an As dangling bond (backed by two Ga) with O in place of the As near the interface of Al2O3 on As-terminated GaAs(001), 0.7 Å into the GaAs from interface 1, the upper As-terminated (001) face of GaAs against Al2O3 by r2SCAN meta-GGA (remark: one site in one model; one charge is only metastable; the defect moves or rebonds away from this site; the carrier is trapped on other atoms nearby; its depth differs with its charge; the same calculation in HSE06 missed its lab check) => Fermi level position above the GaAs VBM where the stable charge state changes between +2 and +1 -1.32 eV